- manganese iron copper telluride (MnFeCu2Te4) (No. 111): AM05 (remark: not the ground state) density of states within about 0.4 eV of the Fermi level 0.733 states/eV per atom, spin polarisation near the Fermi level -4.11 %, largest spin moment on one atom 3.133 μB
- Hf6Al2N (Fm-3m), neutral C interstitial, 36-atom cell: r²SCAN+SOC density of states within about 0.4 eV of the Fermi level 0.647 states/eV per atom